r2SCAN gives an O vacancy with added H near the interface of Al2O3 on GaN(0001) (Ga-face (0001) GaN/a-Al2O3 interface 1, 0.8 Å into the Al2O3) (remark: one site in one model; the passivant doesn't stay bonded at the defect; includes a wider rearrangement of the stack; its depth differs with its charge; the same calculation in HSE06 missed its lab check) a transition level above valence band of GaN (+3/+1) of 0.83 eV.